AgAlSiTe2Se2 (space group C2, No. 5), C2 atomic arrangement with 33% mixed pairs by r2SCANh (remark: doubtful: it includes the strain energy of another functional's geometry) → relative energy taking the C2 atomic ordering with 100% unlike-species pairs as zero 25.77 meV/atom